Relaxed structures from a DFT study of these cases:
- tris(acetylacetonato)iridium adsorbed on a full inhibitor layer of (dimethylamino)trimethylsilane (bound by SiMe3(NMe2) → SiC5H14N* + ½ H2; 1.9 per nm²) on bare Ru(0001)
- the reaction Ir(acac)3 → C15H20IrO6* + H* (by C-H scission; Ir(acac)3 = tris(acetylacetonato)iridium) at a full inhibitor layer of (dimethylamino)trimethylsilane (bound by SiMe3(NMe2) → SiC5H14N* + ½ H2; 1.9 per nm²) on bare Ru(0001)
- the reaction Ir(acac)3 → Ir(acac)2* + acac* (Ir(acac)3 = tris(acetylacetonato)iridium) at a full inhibitor layer of (dimethylamino)trimethylsilane (bound by SiMe3(NMe2) → SiC5H14N* + ½ H2; 1.9 per nm²) on bare Ru(0001)
- the reaction [C5H14NSi]* + Ir(acac)3 → acac* + [C5H14NSi]Ir(acac)2* (Ir(acac)3 = tris(acetylacetonato)iridium) at a full inhibitor layer of (dimethylamino)trimethylsilane (bound by SiMe3(NMe2) → SiC5H14N* + ½ H2; 1.9 per nm²) on bare Ru(0001)
- tris(acetylacetonato)iridium adsorbed on a full inhibitor layer of (dimethylamino)trimethylsilane (bound by SiMe3(NMe2) → SiC5H14N* + ½ H2; 1.9 per nm²), less one molecule per cell, on bare Ru(0001)
- the reaction Ir(acac)3 → C15H20IrO6* + H* (by C-H scission; Ir(acac)3 = tris(acetylacetonato)iridium) at a full inhibitor layer of (dimethylamino)trimethylsilane (bound by SiMe3(NMe2) → SiC5H14N* + ½ H2; 1.9 per nm²), less one molecule per cell, on bare Ru(0001)

They can include metastable forms and reference structures, such as a clean host or a free molecule. Learned potentials proposed many of the starting structures, and made any amorphous part.

A slab (C30H63IrN3O6Ru100Si3), relaxed in r2SCAN+rVV10 with the first 50 atoms held:
206
Lattice="13.485 0 0 -6.7425 11.6784 0 0 0 30" pbc="T T F"
Ru 0 1.557 6
Ru 2.697 1.557 6
Ru 5.394 1.557 6
Ru 8.091 1.557 6
Ru 10.788 1.557 6
Ru -1.349 3.893 6
Ru 1.348 3.893 6
Ru 4.045 3.893 6
Ru 6.742 3.893 6
Ru 9.439 3.893 6
Ru -2.697 6.229 6
Ru 0 6.229 6
Ru 2.697 6.229 6
Ru 5.394 6.229 6
Ru 8.091 6.229 6
Ru -4.046 8.564 6
Ru -1.349 8.564 6
Ru 1.348 8.564 6
Ru 4.045 8.564 6
Ru 6.742 8.564 6
Ru -5.394 10.9 6
Ru -2.697 10.9 6
Ru 0 10.9 6
Ru 2.697 10.9 6
Ru 5.394 10.9 6
Ru 1.348 0.779 8.126
Ru 4.045 0.779 8.126
Ru 6.742 0.779 8.126
Ru 9.439 0.779 8.126
Ru 12.136 0.779 8.126
Ru 0 3.114 8.126
Ru 2.697 3.114 8.126
Ru 5.394 3.114 8.126
Ru 8.091 3.114 8.126
Ru 10.788 3.114 8.126
Ru -1.349 5.45 8.126
Ru 1.348 5.45 8.126
Ru 4.045 5.45 8.126
Ru 6.742 5.45 8.126
Ru 9.439 5.45 8.126
Ru -2.697 7.786 8.126
Ru 0 7.786 8.126
Ru 2.697 7.786 8.126
Ru 5.394 7.786 8.126
Ru 8.091 7.786 8.126
Ru -4.046 10.121 8.126
Ru -1.349 10.121 8.126
Ru 1.348 10.121 8.126
Ru 4.045 10.121 8.126
Ru 6.742 10.121 8.126
Ru 5.382 1.549 10.218
Ru 2.703 1.555 10.234
Ru -1.343 3.893 10.248
Ru -2.693 6.232 10.24
Ru -0.003 6.219 10.233
Ru 8.089 6.213 10.231
Ru -4.045 8.557 10.246
Ru -1.355 8.559 10.242
Ru 1.358 8.568 10.231
Ru 6.74 8.553 10.241
Ru 0.012 10.901 10.248
Ru 2.711 10.902 10.232
Ru 0.008 1.568 10.263
Ru 8.096 1.558 10.262
Ru 10.792 1.554 10.262
Ru 1.345 3.883 10.262
Ru 4.043 3.891 10.253
Ru 6.733 3.902 10.271
Ru 9.433 3.893 10.253
Ru 2.696 6.223 10.254
Ru 5.408 6.226 10.25
Ru 4.045 8.578 10.264
Ru -5.394 10.912 10.258
Ru -2.709 10.908 10.284
Ru 5.375 10.889 10.285
Ru 6.732 0.789 12.307
Ru 9.428 0.802 12.297
Ru 12.162 0.777 12.309
Ru 2.678 3.144 12.296
Ru 5.358 3.11 12.312
Ru 8.13 3.126 12.286
Ru 10.752 3.126 12.286
Ru 4.027 5.443 12.286
Ru -1.364 5.485 12.265
Ru 1.377 5.451 12.279
Ru 9.472 5.451 12.278
Ru 2.73 7.736 12.279
Ru -2.683 7.783 12.286
Ru 0.004 7.793 12.316
Ru 5.352 7.777 12.279
Ru 8.105 7.811 12.301
Ru 6.732 10.045 12.293
Ru -4.024 10.094 12.319
Ru -1.345 10.095 12.29
Ru 1.318 10.073 12.301
Ru 1.294 0.793 12.383
Ru 4.089 0.8 12.413
Ru -0.024 3.187 12.403
Ru 6.775 5.48 12.403
Ru 3.97 10.111 12.424
H 2.725 0.04 13.365
C 5.368 1.473 14.036
H 6.52 1.132 14.075
C 0.453 9.265 14.104
C 0.148 0.561 14.171
H 12.482 0.593 14.189
H 5.471 2.62 14.15
H 0.136 8.171 14.247
C 7.844 8.659 14.234
H 6.905 9.198 14.462
H -0.376 9.851 14.534
H 8.896 0.321 14.597
H -2.112 4.401 14.635
H -4.801 9.272 14.619
H -6.376 11.271 14.639
H 10.638 0.644 14.74
N -0.259 3.413 14.718
N 6.888 5.679 14.733
H 9.96 5.791 14.715
H 11.244 2.638 14.751
H 4.873 5.027 14.816
H -0.106 5.511 14.84
H 2.788 6.962 14.756
N 3.38 10.273 14.778
H 2.826 2.623 14.908
H 8.392 4.182 14.918
H 1.447 4.659 14.919
H 5.087 6.78 14.889
H -2.148 10.792 15.004
C 9.828 0.006 15.094
C -1.678 3.512 15.101
H 6.738 3.63 15.242
C 0.404 4.625 15.239
C 5.502 5.827 15.226
Si 7.906 7.104 15.265
H 4.852 8.857 15.284
Si 1.919 9.288 15.27
Si 0.495 1.917 15.378
C 7.437 4.453 15.373
H -3.138 7.364 15.359
H 5.368 10.543 15.424
C 5.091 1.115 15.467
C 9.665 6.518 15.478
C 2.454 7.535 15.631
C 4.54 9.855 15.587
C 2.256 2.266 15.773
C -1.894 11.457 15.822
H 1.579 7.019 16.038
H 2.717 1.335 16.106
H 9.696 0.166 16.17
H -1.796 3.599 16.191
O 5.165 2.097 16.288
H 0.361 4.659 16.339
H 5.464 5.765 16.32
H 3.241 7.5 16.389
H -1.807 8.866 16.391
H 7.561 4.591 16.456
H 9.823 6.068 16.464
H 2.365 2.993 16.582
H 4.311 9.852 16.664
H 12.073 1.166 16.821
H 0.891 10.976 16.838
C 1.376 10.002 16.919
C -0.377 1.474 16.988
C 7.31 7.549 16.999
H 6.311 7.991 17.015
H 9.597 2.416 17.137
C -1.818 10.899 17.094
C -2.134 9.441 17.259
H 0.15 0.626 17.438
H 8 8.294 17.406
H -3.216 9.312 17.352
H 0.652 9.316 17.366
H 2.205 10.097 17.628
H -0.379 2.286 17.718
H 7.313 6.691 17.677
O 7.316 1.898 17.789
C 9.612 2.136 18.189
H -1.668 9.054 18.164
O -1.476 11.496 18.178
H 10.165 1.198 18.295
Ir 5.369 1.818 18.271
H 4.684 6.459 18.257
O 5.495 3.821 18.504
C 8.208 1.97 18.697
O 3.432 1.662 18.774
H 10.149 2.892 18.764
C 4.526 4.473 19.024
C 4.789 5.939 19.213
C 2.823 2.64 19.317
C 3.287 3.958 19.418
H 1.087 1.404 19.471
H 5.814 6.093 19.552
C 1.504 2.291 19.941
H 0.795 3.116 19.884
H 2.61 4.661 19.885
H 4.093 6.384 19.922
C 8.002 1.895 20.081
O 5.631 1.653 20.252
H 8.893 1.964 20.692
C 6.797 1.725 20.768
H 1.673 2.066 20.998
C 6.806 1.601 22.264
H 6.49 0.593 22.54
H 7.79 1.791 22.686
H 6.082 2.294 22.693

A slab (C30H63IrN3O6Ru100Si3), relaxed in r2SCAN+rVV10 with the first 50 atoms held:
206
Lattice="13.485 0 0 -6.7425 11.6784 0 0 0 30" pbc="T T F"
Ru 0 1.557 6
Ru 2.697 1.557 6
Ru 5.394 1.557 6
Ru 8.091 1.557 6
Ru 10.788 1.557 6
Ru -1.349 3.893 6
Ru 1.348 3.893 6
Ru 4.045 3.893 6
Ru 6.742 3.893 6
Ru 9.439 3.893 6
Ru -2.697 6.229 6
Ru 0 6.229 6
Ru 2.697 6.229 6
Ru 5.394 6.229 6
Ru 8.091 6.229 6
Ru -4.046 8.564 6
Ru -1.349 8.564 6
Ru 1.348 8.564 6
Ru 4.045 8.564 6
Ru 6.742 8.564 6
Ru -5.394 10.9 6
Ru -2.697 10.9 6
Ru 0 10.9 6
Ru 2.697 10.9 6
Ru 5.394 10.9 6
Ru 1.348 0.779 8.126
Ru 4.045 0.779 8.126
Ru 6.742 0.779 8.126
Ru 9.439 0.779 8.126
Ru 12.136 0.779 8.126
Ru 0 3.114 8.126
Ru 2.697 3.114 8.126
Ru 5.394 3.114 8.126
Ru 8.091 3.114 8.126
Ru 10.788 3.114 8.126
Ru -1.349 5.45 8.126
Ru 1.348 5.45 8.126
Ru 4.045 5.45 8.126
Ru 6.742 5.45 8.126
Ru 9.439 5.45 8.126
Ru -2.697 7.786 8.126
Ru 0 7.786 8.126
Ru 2.697 7.786 8.126
Ru 5.394 7.786 8.126
Ru 8.091 7.786 8.126
Ru -4.046 10.121 8.126
Ru -1.349 10.121 8.126
Ru 1.348 10.121 8.126
Ru 4.045 10.121 8.126
Ru 6.742 10.121 8.126
Ru 5.385 1.547 10.219
Ru 2.704 1.555 10.222
Ru 4.043 3.888 10.249
Ru -0.002 6.212 10.229
Ru -4.056 8.575 10.202
Ru -1.349 8.551 10.244
Ru 1.364 8.557 10.236
Ru -5.393 10.908 10.242
Ru 0.02 10.901 10.244
Ru 2.71 10.898 10.227
Ru 0.007 1.57 10.253
Ru 8.096 1.557 10.262
Ru 10.789 1.557 10.252
Ru -1.344 3.889 10.254
Ru 1.347 3.883 10.262
Ru 6.734 3.901 10.273
Ru 9.433 3.893 10.258
Ru -2.698 6.23 10.251
Ru 2.697 6.218 10.255
Ru 5.409 6.239 10.252
Ru 8.087 6.247 10.271
Ru 4.049 8.571 10.275
Ru 6.751 8.553 10.271
Ru -2.709 10.901 10.254
Ru 5.369 10.884 10.266
Ru 6.725 0.782 12.304
Ru 9.433 0.796 12.291
Ru 12.155 0.756 12.286
Ru 2.683 3.133 12.286
Ru 5.351 3.087 12.296
Ru 8.13 3.112 12.289
Ru 10.756 3.126 12.286
Ru 1.366 5.44 12.281
Ru 4.029 5.437 12.284
Ru 9.475 5.41 12.3
Ru -1.351 5.467 12.271
Ru 2.738 7.727 12.286
Ru -2.69 7.782 12.315
Ru 0.019 7.779 12.304
Ru 5.393 7.786 12.31
Ru -1.306 10.109 12.267
Ru 1.319 10.065 12.291
Ru 6.719 10.102 12.297
Ru 1.3 0.777 12.357
Ru 4.082 0.772 12.391
Ru -0.013 3.164 12.398
Ru 6.738 5.425 12.41
Ru -4.04 10.127 12.356
Ru 3.974 10.103 12.416
Ru 8.092 7.78 12.536
H 2.73 0.008 13.382
C -4.01 8.701 13.79
H -2.986 8.082 14.042
C 0.087 0.376 14.075
H 12.42 0.477 14.132
H 6.495 1.111 14.077
C 5.327 1.38 14.05
C 0.4 9.259 14.072
H 5.357 2.517 14.169
H 0.076 8.168 14.225
H 8.861 0.309 14.539
H -0.424 9.85 14.507
H 7.002 11.041 14.496
H 11.262 2.712 14.732
N -0.163 3.262 14.716
H -1.886 4.452 14.709
N 6.704 5.376 14.658
Si 7.848 6.814 14.682
H 2.731 6.936 14.666
N 3.333 10.257 14.75
H 10.598 0.631 14.762
H 8.156 3.834 14.84
H 4.663 4.844 14.834
H 0.19 5.331 14.845
H 9.854 5.274 14.835
H 4.989 6.587 14.824
H -4.179 9.026 14.825
H 2.84 2.269 14.936
H 1.655 4.342 14.949
H -2.212 10.67 14.974
C -1.56 3.495 15.123
C 3.032 11.665 15.071
C 5.357 5.624 15.181
H 4.822 8.846 15.202
Si 1.875 9.264 15.229
Si 0.479 1.688 15.335
H 6.498 3.367 15.267
C 7.228 4.165 15.316
C 0.61 4.403 15.252
H 5.31 10.521 15.433
C 5.081 0.967 15.479
C 9.403 6.048 15.463
H -3.319 6.81 15.625
C 2.412 7.504 15.551
C 4.488 9.819 15.555
C 2.242 1.934 15.787
H 7.275 9.007 15.799
C -1.935 11.31 15.803
H 1.542 6.983 15.962
H 9.592 0.135 16.14
H 2.656 0.984 16.129
C 7.253 7.956 16.096
H -1.663 3.538 16.216
O 5.209 1.919 16.327
H 5.355 5.614 16.28
H 3.213 7.456 16.293
H -1.94 8.715 16.331
H 7.411 4.347 16.383
H 0.55 4.443 16.352
H 9.164 5.596 16.43
H 6.241 7.737 16.437
H 2.357 2.655 16.598
H 4.251 9.764 16.629
H 11.978 1.014 16.713
H 0.85 10.909 16.842
C -0.462 1.259 16.908
C 1.33 9.931 16.896
H 7.918 7.835 16.958
C -1.914 10.735 17.073
C -2.269 9.281 17.204
H 9.687 2.197 17.3
H -3.356 9.174 17.279
H 0.599 9.235 17.316
H 0.006 0.38 17.363
H -0.439 2.064 17.647
H 2.154 10 17.613
O 7.379 1.561 17.854
H -1.826 8.868 18.109
O -1.605 11.31 18.177
H 10.151 0.782 18.26
Ir 5.418 1.617 18.303
C 9.672 1.765 18.301
O 5.754 3.588 18.505
H 6.182 5.995 18.496
H 4.491 6.508 18.739
C 8.255 1.626 18.779
O 3.47 1.678 18.769
C 4.832 4.383 18.887
H 10.259 2.384 18.979
C 5.267 5.812 19.057
C 2.928 2.762 19.165
C 3.512 4.035 19.188
H 1.109 1.66 19.348
H 0.887 3.431 19.345
H 2.873 4.843 19.523
C 1.524 2.609 19.675
H 5.473 6.004 20.114
C 8.026 1.558 20.159
O 5.647 1.416 20.284
C 6.803 1.433 20.824
H 8.907 1.602 20.785
H 1.538 2.622 20.769
C 6.778 1.306 22.319
H 6.324 0.351 22.591
H 6.147 2.091 22.739
H 7.773 1.367 22.754

A slab (C15H42N3Ru100Si3), relaxed in r2SCAN+rVV10 with the first 50 atoms held:
163
Lattice="13.485 0 0 -6.7425 11.6784 0 0 0 25" pbc="T T F"
Ru 0 1.557 6
Ru 2.697 1.557 6
Ru 5.394 1.557 6
Ru 8.091 1.557 6
Ru 10.788 1.557 6
Ru -1.349 3.893 6
Ru 1.348 3.893 6
Ru 4.045 3.893 6
Ru 6.742 3.893 6
Ru 9.439 3.893 6
Ru -2.697 6.229 6
Ru 0 6.229 6
Ru 2.697 6.229 6
Ru 5.394 6.229 6
Ru 8.091 6.229 6
Ru -4.046 8.564 6
Ru -1.349 8.564 6
Ru 1.348 8.564 6
Ru 4.045 8.564 6
Ru 6.742 8.564 6
Ru -5.394 10.9 6
Ru -2.697 10.9 6
Ru 0 10.9 6
Ru 2.697 10.9 6
Ru 5.394 10.9 6
Ru 1.348 0.779 8.126
Ru 4.045 0.779 8.126
Ru 6.742 0.779 8.126
Ru 9.439 0.779 8.126
Ru 12.136 0.779 8.126
Ru 0 3.114 8.126
Ru 2.697 3.114 8.126
Ru 5.394 3.114 8.126
Ru 8.091 3.114 8.126
Ru 10.788 3.114 8.126
Ru -1.349 5.45 8.126
Ru 1.348 5.45 8.126
Ru 4.045 5.45 8.126
Ru 6.742 5.45 8.126
Ru 9.439 5.45 8.126
Ru -2.697 7.786 8.126
Ru 0 7.786 8.126
Ru 2.697 7.786 8.126
Ru 5.394 7.786 8.126
Ru 8.091 7.786 8.126
Ru -4.046 10.121 8.126
Ru -1.349 10.121 8.126
Ru 1.348 10.121 8.126
Ru 4.045 10.121 8.126
Ru 6.742 10.121 8.126
Ru 2.704 1.561 10.217
Ru 10.789 1.561 10.248
Ru 4.05 3.888 10.239
Ru -0.004 6.211 10.233
Ru -4.056 8.573 10.209
Ru -1.352 8.558 10.249
Ru 1.362 8.557 10.234
Ru -5.391 10.897 10.243
Ru -2.707 10.895 10.249
Ru 0.01 10.905 10.243
Ru 2.706 10.899 10.231
Ru 0.005 1.569 10.251
Ru 5.397 1.553 10.25
Ru 8.089 1.558 10.259
Ru -1.34 3.886 10.263
Ru 1.349 3.884 10.261
Ru 6.742 3.903 10.253
Ru 9.439 3.891 10.256
Ru -2.696 6.227 10.257
Ru 2.692 6.221 10.254
Ru 5.401 6.238 10.25
Ru 8.09 6.247 10.274
Ru 4.043 8.576 10.275
Ru 6.752 8.551 10.272
Ru 5.37 10.886 10.27
Ru 1.334 0.749 12.321
Ru 4.031 0.763 12.291
Ru 6.716 0.812 12.291
Ru 9.417 0.807 12.291
Ru 12.154 0.764 12.291
Ru 2.729 3.101 12.28
Ru 5.38 3.069 12.284
Ru 8.099 3.089 12.29
Ru 10.767 3.121 12.29
Ru 4.021 5.433 12.283
Ru 9.477 5.398 12.322
Ru -1.348 5.452 12.285
Ru 1.35 5.452 12.286
Ru 2.732 7.735 12.291
Ru -2.684 7.774 12.315
Ru 0.015 7.779 12.303
Ru 5.384 7.796 12.304
Ru 1.308 10.082 12.299
Ru 6.727 10.122 12.31
Ru -1.308 10.153 12.304
Ru 0.021 3.14 12.408
Ru 6.697 5.417 12.392
Ru 3.961 10.113 12.416
Ru -4.023 10.156 12.359
Ru 8.08 7.766 12.528
C -4.009 8.69 13.767
C 0.137 0.235 14.026
C 0.249 9.33 14.015
H -3.011 8.059 14.056
H 12.506 0.501 14.154
H -0.021 8.229 14.204
H -0.623 9.901 14.419
H 6.949 10.878 14.438
H 8.919 0.499 14.552
N 6.545 5.357 14.605
Si 7.85 6.66 14.618
N 0.15 3.101 14.745
H 9.779 4.954 14.67
H 4.443 5.141 14.703
H 10.672 0.675 14.791
H 7.785 3.653 14.832
H 5.03 6.817 14.782
H 2.63 7.138 14.83
H -4.201 9.069 14.777
N 3.241 10.354 14.805
H 3.203 1.993 14.868
H 11.558 2.672 14.921
H 2.058 4.034 14.889
H -1.507 4.386 14.905
H 0.676 5.138 14.862
H 6.048 3.34 14.958
C 9.795 0.107 15.1
C 5.24 5.794 15.102
C 6.842 4.055 15.211
C 1.037 4.175 15.244
Si 1.702 9.449 15.213
Si 0.771 1.471 15.275
C -1.197 3.404 15.276
C 9.352 5.733 15.321
H 4.605 8.844 15.35
H -3.33 6.442 15.533
H 5.225 10.489 15.49
C 2.599 1.499 15.634
C 4.35 9.859 15.642
H 2.947 0.461 15.677
C 2.196 7.703 15.666
H 6.73 8.595 15.811
H 1.292 7.17 15.973
C 7.381 7.768 16.093
H 9.619 0.29 16.169
H 5.2 5.744 16.2
H 6.901 4.143 16.307
H 1.031 4.212 16.345
H 9.071 5.241 16.259
H -1.2 3.423 16.373
H 2.901 7.681 16.5
H 8.291 8.191 16.526
H 0.55 11.234 16.535
H 2.794 1.966 16.605
H 4.101 9.882 16.714
C 1.009 10.267 16.756
H 12.358 0.983 16.864
C -0.041 1.075 16.928
H 6.889 7.193 16.884
H 0.224 9.617 17.153
H 0.351 0.116 17.282
H 1.749 10.413 17.547
H 0.191 1.821 17.694

A slab (C25H49IrN2O6Ru100Si2), relaxed in r2SCAN+rVV10 with the first 50 atoms held:
185
Lattice="13.485 0 0 -6.7425 11.6784 0 0 0 30" pbc="T T F"
Ru 0 1.557 6
Ru 2.697 1.557 6
Ru 5.394 1.557 6
Ru 8.091 1.557 6
Ru 10.788 1.557 6
Ru -1.349 3.893 6
Ru 1.348 3.893 6
Ru 4.045 3.893 6
Ru 6.742 3.893 6
Ru 9.439 3.893 6
Ru -2.697 6.229 6
Ru 0 6.229 6
Ru 2.697 6.229 6
Ru 5.394 6.229 6
Ru 8.091 6.229 6
Ru -4.046 8.564 6
Ru -1.349 8.564 6
Ru 1.348 8.564 6
Ru 4.045 8.564 6
Ru 6.742 8.564 6
Ru -5.394 10.9 6
Ru -2.697 10.9 6
Ru 0 10.9 6
Ru 2.697 10.9 6
Ru 5.394 10.9 6
Ru 1.348 0.779 8.126
Ru 4.045 0.779 8.126
Ru 6.742 0.779 8.126
Ru 9.439 0.779 8.126
Ru 12.136 0.779 8.126
Ru 0 3.114 8.126
Ru 2.697 3.114 8.126
Ru 5.394 3.114 8.126
Ru 8.091 3.114 8.126
Ru 10.788 3.114 8.126
Ru -1.349 5.45 8.126
Ru 1.348 5.45 8.126
Ru 4.045 5.45 8.126
Ru 6.742 5.45 8.126
Ru 9.439 5.45 8.126
Ru -2.697 7.786 8.126
Ru 0 7.786 8.126
Ru 2.697 7.786 8.126
Ru 5.394 7.786 8.126
Ru 8.091 7.786 8.126
Ru -4.046 10.121 8.126
Ru -1.349 10.121 8.126
Ru 1.348 10.121 8.126
Ru 4.045 10.121 8.126
Ru 6.742 10.121 8.126
Ru 2.696 1.557 10.237
Ru 8.098 1.555 10.23
Ru 10.775 1.564 10.242
Ru -0.005 6.225 10.246
Ru 5.39 6.233 10.242
Ru -1.356 8.561 10.226
Ru 4.042 8.567 10.24
Ru 5.394 10.894 10.241
Ru 0.017 1.569 10.251
Ru 5.4 1.575 10.26
Ru -1.342 3.893 10.252
Ru 1.347 3.887 10.255
Ru 4.043 3.892 10.253
Ru 6.762 3.894 10.259
Ru 9.433 3.901 10.276
Ru -2.704 6.228 10.265
Ru 2.685 6.228 10.257
Ru 8.093 6.229 10.266
Ru -4.05 8.56 10.255
Ru 1.344 8.57 10.252
Ru 6.749 8.561 10.263
Ru -5.388 10.916 10.262
Ru -2.688 10.89 10.254
Ru 0.007 10.883 10.257
Ru 2.692 10.899 10.252
Ru 1.293 0.788 12.348
Ru 4.029 0.791 12.284
Ru 6.722 0.754 12.291
Ru 9.471 0.751 12.276
Ru 12.134 0.767 12.296
Ru 2.712 3.111 12.29
Ru 5.365 3.121 12.302
Ru 10.811 3.103 12.276
Ru -1.351 5.492 12.281
Ru 1.342 5.47 12.288
Ru 3.992 5.461 12.287
Ru 6.664 5.466 12.334
Ru -2.678 7.779 12.289
Ru -0.02 7.766 12.284
Ru 2.707 7.774 12.281
Ru 5.381 7.8 12.291
Ru 8.074 7.791 12.309
Ru -4.041 10.108 12.341
Ru 4.062 10.1 12.275
Ru 6.723 10.098 12.293
Ru -1.315 10.159 12.332
Ru -0.003 3.168 12.398
Ru 9.436 5.476 12.365
Ru 1.402 10.088 12.409
Ru 8.142 3.102 12.475
H 8.506 2.057 13.959
C 0.084 0.401 14.116
C -1.045 11.37 14.104
H 6.487 0.526 14.198
H 12.439 0.632 14.197
H -4.883 10.227 14.154
C 7.925 4.205 14.319
H -3.104 9.845 14.32
H 5.819 3.73 14.397
C 6.505 4.605 14.376
O 8.896 5.163 14.505
H 4.805 0.167 14.551
H 6.865 11.079 14.586
H 11.383 2.466 14.731
N -0.131 3.253 14.7
H -2.004 4.245 14.723
H 3.922 5.16 14.66
H 2.999 2.504 14.82
C 8.269 2.85 14.818
H -0.769 7.758 14.793
H 1.599 7.902 14.828
N 1.487 10.026 14.764
H 3.316 11.078 14.846
H 1.56 4.523 14.854
H -0.008 5.343 14.941
H 3.153 8.754 14.883
C -4.028 10.103 14.881
H 8.621 0.407 15.054
C -1.547 3.33 15.12
C 0.544 4.448 15.247
C 5.972 5.676 15.151
O -4.426 7.843 15.197
C 2.115 8.774 15.235
Si 0.642 1.729 15.303
Si -0.238 10.176 15.3
C 2.318 11.121 15.298
H 7.463 2.373 15.377
H 9.207 2.862 15.373
C 4.496 5.755 15.384
H 4.157 6.789 15.354
H -3.9 11.051 15.391
C -0.889 8.463 15.622
C 2.439 2.102 15.673
O 6.657 6.524 15.808
C -4.388 8.986 15.775
H -1.951 8.471 15.869
H 2.966 1.206 16.007
H -1.643 3.346 16.213
Ir 8.594 6.214 16.242
H 0.579 4.413 16.346
H 2.119 8.722 16.335
H 4.3 5.357 16.387
H 2.417 11.042 16.39
H 2.486 2.821 16.497
H -0.369 8.066 16.5
O -2.97 6.104 16.814
H 12.331 1.069 16.94
H 6.743 0.378 16.964
C -0.094 1.327 16.994
C -0.275 11 16.997
C -4.646 9.263 17.125
O 8.008 4.554 17.217
H 0.429 0.456 17.401
H -4.542 10.3 17.416
H -1.302 10.941 17.374
H -0.604 6.002 17.492
H 0.024 2.144 17.713
C -2.6 5.291 17.724
H 0.365 10.5 17.73
H 8.383 1.825 17.935
C 8.799 3.913 17.987
O 8.264 7.121 18
C 8.441 8.38 18.13
C 10.129 4.242 18.264
C -1.221 5.542 18.26
C 8.208 2.677 18.6
H -0.751 4.629 18.626
H 7.131 2.796 18.713
H 10.634 3.617 18.99
H -1.292 6.243 19.097
C 8.16 8.899 19.509
H 8.663 2.445 19.561
H -5.099 9.959 19.602
H 7.106 8.736 19.746
H -4.741 8.337 20.24
